Sr5AgO6 in C2/m, neutral O vacancy (site 1 of 2), 36-atom cell | DFT-r2SCAN | DOS within ~0.4 eV of E_F: 0.325 states/eV per atom
Ni2Ti3Si3 in Cmcm, no. 63 | r2SCAN+rVV10 | DOS within ~0.4 eV of E_F: 0.602 states/eV per atom
PdBi2 in Pa-3, no. 205, Pd_Bi×, 24-atom cell | DFT-HSE06 | DOS within ~0.4 eV of E_F: 0.418 states/eV per atom
Ca2Cu3Ge in P63/mmc | DFT-PBEsol | DOS within ~0.4 eV of E_F: 0.410 states/eV per atom | Hill-averaged shear modulus G_H: 44.05 GPa | E_Hill: 111.1 GPa | second-order elastic constant C11: 140.3 GPa | second-order elastic constant C12: 50.22 GPa | second-order elastic constant C13: 40.18 GPa
ZrNbCN in P3m1 | DFT-PBEsol | DOS within ~0.4 eV of E_F: 0.288 states/eV per atom
VTaSi2AsP in P4mm, no. 99 | AM05 | DOS within ~0.4 eV of E_F: 0.282 states/eV per atom
SnGe4Si9 in R3m, no. 160, Ge_Si× (site 8 of 9), 42-atom cell | DFT-HSE06 | DOS within ~0.4 eV of E_F: 0.045 states/eV per atom
CrTi2Zr2N5 in I4/mmm, no. 139, Vac_N× (next to 1 Cr, 1 Ti and 4 Zr), 50-atom cell | DFT-r2SCAN | DOS within ~0.4 eV of E_F: 0.369 states/eV per atom | spin polarisation of the electronic states near the Fermi level: 5.91 % | total spin magnetic moment of the cell: 14.85 Bohr magnetons | largest local spin magnetic moment μ_spin: 2.845 Bohr magnetons